DFT results

Calculations on a vacancy of Ga in zinc-blende GaAs in F-43m (charge -2, spin 1/2, about C3v symmetry, nucleus: As with 3 Ga at 2.43 to 2.44 Å, 3.7 Å from the atom with the most spin, mean of 3 alike) with DFT-HSE06 (remark: sensitive to the k-mesh; the isotropic part lacks core polarization; in a test radical the isotropic part was over 25% off the all-electron value) yield a principal ⁷⁵As hyperfine value (smallest in size) of 58.4 MHz, a principal ⁷⁵As hyperfine value (middle in size) of 59.0 MHz and a principal ⁷⁵As hyperfine value (largest in size) of 86.1 MHz.